1. amorphous Zr0.7Al0.3O1.35N0.34 on GaN: r²SCAN with hybrid band edges (remark: a learned potential made the glass; this method failed a lab check: barrier for electrons) electron injection barrier 1.113 eV